r2SCAN meta-GGA predicts that SrPaF6 (space group Fm-3m, #225) has a volume of 24.6 Å³/atom.

r2SCAN+rVV10 predicts that K2FeSe2 (space group Ibam, #72) has a volume of 28.3 Å³/atom.